Within r2SCAN ΔSCF on r2SCAN+rVV10 geometries, a C atom (in C12H31MoN4; bonded to N and 3 C; C-N 1.44 Å, C-C 1.54 Å) of the adsorbed product of the step O-H* + Mo(NtBu)2(NMe2)2 → O-Mo(NtBu)(NHtBu)(NMe2)2* on α-cristobalite SiO₂(101) with 4.9 Q³ silanols/nm² (θ = 0.61 nm⁻²) (remark: its lab check passed, but had no case like this; the product may have lower forms) is found to have a C 1s BE (vs. E_vac of the adsorbate-free surface, one-point calibration to experiment) of 292.01 eV. A C atom (bonded to 3 H and Ga; C-Ga 2.00 Å) of intact adsorbed GaMe3 on bare Ir(111) surface (θ = 0.98 nm⁻²) was studied in r2SCAN ΔSCF on r2SCAN+rVV10 geometries (remark: its lab check passed, but had no case like this; at best metastable, as a reacted form is lower), where its binding energy of the C 1s photoemission line (zero at the Fermi level, calibrated using one measured line) equals 283.15 eV.